DFT results

* TaTe5 in Cmcm: optB88-vdW (remark: doubtful: it includes the strain energy of another functional's geometry) E_form -0.08 eV atom⁻¹
* Ti₂WCo₃Al₂Ge in Pm, #6: DFT-PBEsol E_form -0.33 eV atom⁻¹
* TaWS₄ in Pmma, #51: DFT (LDA) E_form -1.13 eV atom⁻¹
* BaSrNi2Pb6 in Amm2: DFT-r2SCAN E_form -0.34 eV atom⁻¹
* PdTaF₆ in C2/m, #12: vdW-DF3-opt2 (remark: doubtful: it includes the strain energy of another functional's geometry) E_form -2.53 eV atom⁻¹
* BaSrLaTaO₆ in Cm, #8: MS0 E_form -3.28 eV atom⁻¹
* Zr6CuGe2 in P-62m: vdW-DF2 E_form -0.37 eV atom⁻¹
* SiGe in P2₁, #4: DFT-PBEsol E_form 0.13 eV atom⁻¹
* SrCa₂MgAu₄ in R3̄m, #166: rMS-RPBEl (remark: doubtful: it includes the strain energy of another functional's geometry) E_form -0.65 eV atom⁻¹
* LaPdGa in P6̄2m, #189: DFT-HSE06 (remark: doubtful: it includes the strain energy of another functional's geometry) E_form -0.97 eV atom⁻¹
* Zr₄SnC₂Sb in P6̄m2, #187: r2SCAN+SOC E_form -0.92 eV atom⁻¹
* BaMg₂AuAg in I4mm, #107: r2SCAN+SOC E_form -0.44 eV atom⁻¹
* PtAuGa₂ in Pmc2₁, #26: DFT-PBEsol E_form -0.47 eV atom⁻¹
* CdHg₃ZnSe₅ in Imm2, #44: DFT (LDA) (remark: doubtful: it includes the strain energy of another functional's geometry) E_form -0.34 eV atom⁻¹
* Cu3AgSi2S2Se4 in P1: DFT-HSE06 E_form -0.44 eV atom⁻¹
* Y4Cu4O4Se3S in I4mm: DFT-PBEsol E_form -2.04 eV atom⁻¹
* Hf6In2N in P-3m1: DFT-r2SCAN E_form -0.58 eV atom⁻¹
* Ni₄TiSi₃ in Cmm2, #35: DFT-HSE06 (remark: doubtful: it includes the strain energy of another functional's geometry) E_form -0.43 eV atom⁻¹
* Ge₂STe in P2₁/m, #11: DFT-HSE06 E_form -0.09 eV atom⁻¹
* lanthanum scandate in R3c, #161: MACE-MPA-0 (machine-learned potential) E_form -3.67 eV atom⁻¹
* Ba₃SiO in I4/mcm, #140: LAK (remark: doubtful: it includes the strain energy of another functional's geometry) E_form -1.34 eV atom⁻¹
* SrMg₂Cu₂Sn₂ in R3̄m, #166: TM (remark: doubtful: it includes the strain energy of another functional's geometry) E_form -0.31 eV atom⁻¹
* CoPdP in P4/nmm, #129: DFT-PBEsol E_form -0.67 eV atom⁻¹
* Mg₄ZnCd₃Te₈ in C2, #5: PET-OMat-S+D3(BJ) (machine-learned potential) E_form -0.58 eV atom⁻¹
* ZrTi₂SnSe₈ in P2/m, #10, 2D sheet, layer number N = 1: DFT (LDA) (remark: doubtful: it includes the strain energy of another functional's geometry) E_form -0.90 eV atom⁻¹
* MgCdCoAs₂O₈ in P1, #1: DFT-r2SCAN (remark: doubtful: it includes the strain energy of another functional's geometry) E_form -1.66 eV atom⁻¹
* LaB₂C₆ in P6/mmm, #191: DFT-r2SCAN E_form -0.33 eV atom⁻¹
* ullmannite-type IrBiS: DFT-r2SCAN E_form -0.35 eV atom⁻¹
* Au₄In₄Te₃Se₅ in P1, #1: DFT (LDA) (remark: doubtful: it includes the strain energy of another functional's geometry) E_form -0.21 eV atom⁻¹
* Co₃Ni₅ in P2/m, #10: SevenNet-l3i5 (machine-learned potential) E_form -0.02 eV atom⁻¹
* Cu₂ZrTeS₂ in C2/m, #12: DFT-PBEsol E_form -0.75 eV atom⁻¹
* NiIn₂ in Fddd, #70: DFT (LDA) (remark: doubtful: it includes the strain energy of another functional's geometry) E_form -0.13 eV atom⁻¹